Calculated properties

DFT-HSE06 run on SrGe2I3Br3 (space group Cm) (remark: doubtful: it includes the strain energy of another functional's geometry) finished: energy relative to the composition-weighted average of SrGe2Br6 and SrGe2I6 in their C2/m forms = 4.177 meV per atom